- NaLiMn2Cl6 (R3): WC (remark: doubtful: it includes the strain energy of another functional's geometry) energy of mixing from NaMnCl3 and LiMnCl3 in the R-3 structure 2.985 meV/atom